{"compound": "monoclinic Co8NiPt2", "space_group": "Cm, no. 8", "method": "PET-OMat-S (machine-learned potential)", "polycrystalline shear wave velocity [km s⁻¹]": 2.755, "θD^el [K]": 398.7}